## ScTc3C (Pm-3m)
r²SCAN+rVV10 results
ΔHf: -0.1 eV per atom